{"formula": "gaseous BiH2(hmds)", "case": "hmds: bis(trimethylsilyl)amido", "xc": "PBE0-D3(BJ)", "Bi-H bond distance, center to ligand [Å]": 1.798, "Bi-N bond distance, center to ligand [Å]": 2.150, "intrinsic atomic orbital (IAO) charge of the central Bi atom [e]": 0.63, "Q_Bader of the central Bi [e]": 1.11}